Computed values

r²SCAN predicts that a silicon vacancy (V_Si) in the vicinity of the Si(111)-SiO2 interface (4.7 Å into the Si from interface 2, at a site bonded to 4 Si) (remark: one site in one model; one charge is only metastable; the same calculation in HSE06 missed its lab check) has a thermodynamic charge-state transition energy (+1/0) from the top of the silicon valence band of -0.21 eV and a thermodynamic charge-state transition energy (-1/-2) from the top of the silicon valence band of 1.13 eV. TASK gives a regular Si-Si bond with 2 added H atoms near the Si4O5N2/Si(001) interface (1.0 Å into the Si from interface 1) (remark: one site in one model; one charge is only metastable; its rebonding leaves an atom further out short of a bond; the defect moves or rebonds away from this site; the same calculation in HSE06 missed its lab check) a thermodynamic charge-state transition energy (+1/0) from the top of the silicon valence band of -1.23 eV. HSE06 gives a vacancy on the Si site near the interface of the HfO2/SiO2 layers on Si(001) (1.7 Å into the Si from interface 1, the upper (001) face of Si against SiO2, at a site bonded to 4 Si) (remark: one site in one model; one charge is only metastable; a nearby site is lower; a lower state of another sort isn't counted; the defect moves or rebonds away from this site; includes a wider rearrangement of the stack; this method missed its lab check) a thermodynamic charge-state transition energy (+2/+1) from the top of the silicon valence band of -0.04 eV, an E_CBM(Si) − ε(+2/+1) of 1.17 eV, a (+2/+1) charge transition level above the VBM of amorphous SiO2 of 3.92 eV, a (+2/+1) charge transition level below the CBM of amorphous SiO2 of 3.56 eV, a (+2/+1) charge transition level above the VBM of amorphous HfO2 of 3.16 eV and a (+2/+1) charge transition level below the CBM of amorphous HfO2 of 2.40 eV. TASK gives interstitial H near the interface of Al2O3 on Si(001) (1.0 Å into the amorphous Al2O3 from interface 2, the lower (001) face of Si against Al2O3, bonded to 1 O at charge +1, bonded to 1 Si at charge -1) (remark: one site in one model; its depth differs with its charge; the same calculation in HSE06 missed its lab check) a thermodynamic charge-state transition energy (+1/-1) from the top of the silicon valence band of 0.67 eV.